Computed values

PBEsol run on PdPtH6 in R-3, +1.6% (10-10) biaxial strain finished: DOS near EF (about ±0.2 eV) = 0.134 states/eV per atom, E_strain = 0.636 meV atom⁻¹, mean biaxial stress (tension positive) = 1.036 GPa
SevenNet-l3i5 (machine-learned potential) run on TiGa2Al in I-4m2 finished: E_form = -0.44 eV atom⁻¹